DFT results

With HSE06@PBE, we obtain for Ge₂N₂O(010) surface (space group #36) (5.8 Å thick layer) an electron affinity of 4.6 eV.
Calculations on a sheet of WS2 with GGA-PBEsol yield an electron affinity of 3.8 eV.
With PBE0@PBE, we obtain for the (10-10) surface of wurtzite AlP (space group P63mc) (6.7 Å film) an electron affinity of 3.3 eV.
Calculations on a (111)-oriented surface of C (carbon) (space group #227) (H-terminated 8.2 Å slab) with DFT-LDA yield an electron affinity of 1.1 eV.
Calculations on the (100) surface of ZrO2 (space group P42/nmc) (10.9 Å film) with GGA-PBE (remark: doubtful: the cells may differ in a second way, such as a distortion that only some of them made, so their differences needn't come from the stated change) yield an electron affinity of 2.4 eV. Measurements on ZrO2 (phase not stated) find an electron affinity of 2.07 eV.
Calculations on the (010) surface of CaCdS2O8 (space group Amm2) (10.4 Å film) with GGA-PBEsol yield an electron affinity of 3.9 eV.
With GGA-PBE, we obtain for a (112̄0) slab of GaSb (gallium antimonide) (ca. 8 Å thick, outermost antimony exchanged for arsenic) an electron affinity of 3.8 eV.
Calculations on neutral antisite Bi on the Sb sublattice (Bi_Sb) in a sheet of BiSbSe₂Te (cell size N_atoms = 20) with GGA-PBE yield an electron affinity of 4.3 eV.